Simulation summary

formula & case & functional & remark & result \\
\hline
aqueous complexation reaction [Mo(H2O)6]³⁺ + C5H7O2⁻ = [Mo(C5H7O2)(H2O)4]²⁺ + 2 H2O & ligand, in any protonation state: acetylacetonate & ωB97M-V/C-PCM//B3LYP-D4 with no outer waters & the same calculation in ωB97M-V/SMD missed its lab check & log K for binding at 25 °C 34.0 \\
aqueous-phase ligand exchange [Cd(C2O4)(H2O)4] + C2O4²⁻ → [Cd(C2O4)2(H2O)2]²⁻ + 2 H2O & ligand, in any protonation state: oxalate & ωB97M-V/SMD//B3LYP-D4 with 12 explicit outer waters plus a DLPNO-CCSD(T) correction found without them & the same calculation in ωB97M-V/SMD missed its lab check; the method's mean absolute error on like measurements is 2.3 log units & log K for binding at 25 °C 2.8 \\
aqueous-phase complex formation equilibrium [Rh(H2O)6]³⁺ + C6H4N3⁻ ⇄ [Rh(C6H5N3)(OH)(H2O)4]²⁺ + H2O & ligand, in any protonation state: benzotriazole & ωB97M-V/SMD//B3LYP-D4 with 12 explicit outer waters & this method missed its lab check; the method's mean absolute error on like measurements is 2.5 log units & log K for binding at 25 °C 13.4; standard reaction free energy ΔG° at 25 °C -76.3 kJ/mol \\
binding of the H3SiO4⁻ anion to [Ge(H2O)4]²⁺ yielding [Ge(H3SiO4)(H2O)3]⁺ + H2O in water & ligand, in any protonation state: silicate & ωB97M-V/SMD//B3LYP-D4 with no outer waters & this method missed its lab check; the method's mean absolute error on like measurements is 9.3 log units & log K for binding at 25 °C 23.3; standard reaction free energy ΔG° at 25 °C -132.7 kJ/mol \\